We ran DFT-PBEsol on PbGe7 in P3m1 (at 3 GPa) and found that its dilatation ΔV/V is -4.546 %.

When SnZnS2 in P-6m2 (at 1 GPa) is calculated with rev-vdW-DF2, the dilatation ΔV/V is -4.776 %.

When B4 zinc oxide (at 10 GPa) is calculated with DFT-PBE, the dilatation ΔV/V is -6.433 %.

When Li2TaNbO6 in R3 (at 9 GPa) is calculated with DFT-PBEsol, the dilatation ΔV/V is -8.378 %.

When NbMoSe4 in P-6m2 (at 8 GPa) is calculated with PBE+D3(BJ), the dilatation ΔV/V is -10.20 %.

When GePb3 in P-4m2 (at 2 GPa) is calculated with DFT-PBE, the dilatation ΔV/V is -5.739 %.

We ran DFT-PBEsol on SnAl2BaO6 in P4/mmm (at 8 GPa) and found that its dilatation ΔV/V is -4.091 %.

We ran DFT-PBEsol on anatase (titanium dioxide) (at 4 GPa) and found that its dilatation ΔV/V is -2.152 %.

When thallium bismuth sulfide in R-3m (at 2 GPa) is calculated with DFT (r2SCAN), the dilatation ΔV/V is -3.919 %.

When TiWC in P3m1 (at 2.5 GPa) is calculated with DFT-PBEsol, the dilatation ΔV/V is -0.948 %.

When rutile-type calcium bromide (at 2 GPa) is calculated with DFT (r2SCAN), the dilatation ΔV/V is -5.787 %.

When HfSSe in P-3m1 (at 4 GPa) is calculated with PBE+D3(BJ), the dilatation ΔV/V is -8.199 %.

We ran DFT (r2SCAN) on NiPt2CoSi2 in R3m (at 3 GPa) and found that its dilatation ΔV/V is -1.492 %.

When TiZnNd2O6 in P4/mmm (at 5 GPa) is calculated with DFT-PBEsol, the dilatation ΔV/V is -2.561 %.

When FeLaS3 in R3m (at 6 GPa) is calculated with DFT-PBE, the dilatation ΔV/V is -10.87 %.

When Lu2Bi2AsCl in P3m1 (at 3 GPa) is calculated with r2SCAN+D3(BJ), the dilatation ΔV/V is -6.960 %.

When Ga2AlInO6 in R3 (at 4 GPa) is calculated with DFT-PBEsol, the dilatation ΔV/V is -1.897 %.

We ran DFT-PBEsol on V6Na3N11 in P4bm (at 10 GPa) and found that its dilatation ΔV/V is -17.16 %.

When InGaAl4N6 in P3m1 (at 7.5 GPa) is calculated with DFT-PBEsol, the dilatation ΔV/V is -3.688 %.

We ran rev-vdW-DF2 on Si7C6Ge in R3m (at 2 GPa) and found that its dilatation ΔV/V is -4.027 %.

When Zr2Si3C3Sn2 in P3m1 (at 4 GPa) is calculated with DFT (r2SCAN), the dilatation ΔV/V is -3.171 %.

We ran DFT-PBEsol on ZrCuBaO4 in I4mm (at 2 GPa) and found that its dilatation ΔV/V is -1.340 %.

We ran rVV10 on MoSnS3Se in P3m1 (at 1.5 GPa) and found that its dilatation ΔV/V is -3.608 %.

We ran DFT (r2SCAN) on Co7Ir3 in P3m1 (at 10 GPa) and found that its dilatation ΔV/V is -3.536 %.

When bismuth oxyselenide in I4/mmm (at 3 GPa) is calculated with DFT-PBE, the dilatation ΔV/V is -3.572 %.

When CeTi2Ga2Sb in P4mm (at 2 GPa) is calculated with DFT-PBE, the dilatation ΔV/V is -2.990 %.

We ran PBE+D3(BJ) on ReMoSe4 in P-6m2 (at 1.5 GPa) and found that its dilatation ΔV/V is -2.586 %.

When MgZnO2 in R3m (at 3 GPa) is calculated with DFT-PBE, the dilatation ΔV/V is -2.310 %.

When GaCuOSe in R3m (at 1.5 GPa) is calculated with DFT-PBEsol, the dilatation ΔV/V is -1.612 %.

When Ge2Si5C5 in P3m1 (at 1 GPa) is calculated with r2SCAN+rVV10, the dilatation ΔV/V is -1.234 %.

We ran DFT-PBEsol on Pb3Si5C4 in P3m1 (at 8 GPa) and found that its dilatation ΔV/V is -7.316 %.

We ran DFT-PBE on R8 Si in R-3 (at 5 GPa) and found that its dilatation ΔV/V is -5.425 %.